First-principles data

Within r2SCAN+rVV10, antipolar Pbca HfO₂ with a cation-site La fraction of 6.25% and O-site vacancy fractions of 1.56% compensating plus 1.56% uncompensated (0 GPa, Hf₃₀La₂O₆₂ quasirandom supercell, single configuration) is found to have a mean La charge state from Bader partitioning, positive for electron loss of 2.04 e, a mean Hf charge state from Bader partitioning, positive for electron loss of 2.69 e and a mean O charge state from Bader partitioning, positive for electron loss of -1.37 e.